First-principles data

* ZnRh2Y2 [Immm]: PET-MAD-S 1.6 (machine-learned potential) ΔH_f -0.83 eV per atom
* InSbGeTe4 [R3m], neutral Ge vacancy defect, 28-atom supercell: DFT-HSE06 calculated maximum gap around the Fermi energy 0.456 eV, calculated HOMO-LUMO gap 0.000 eV